Simulation summary

crystal	functional	remark	surface reaction energy ΔE, each adsorbate in its own cell [eV]
surface decomposition of CH2* to CH* + H* on the Al termination of RuAl(100)	rev-vdW-DF2	not checked against measurements	0.54